Calculated properties

formula; system; theory; remark; segregation energy from its most stable site in bulk Mo (negative if bound) (most stable site) [eV]
C at the Σ5 (210)[001] symmetric tilt grain boundary in bcc Mo; 1.13 solute atoms per nm²; PBEsol; the same calculation in r2SCAN missed its lab check; -2.34